Simulation summary

DFT-r2SCAN gives substitutional C on the F site in CaF$_2$ (space group Fm$\bar{3}$m) (remark: this charge state isn't settled) a distance between C and its nearest neighbor F in the +5 charge state of 1.32 Å, an off-center distance of the C dopant, charge state +5 of 1.89 Å, a distance between C and its nearest neighbor F in the +3 charge state of 1.44 Å, an off-center distance of the C dopant, charge state +3 of 0.42 Å, a distance between C and its nearest neighbor F in the +2 charge state of 1.46 Å and an off-center distance of the C dopant, charge state +2 of 0.35 Å.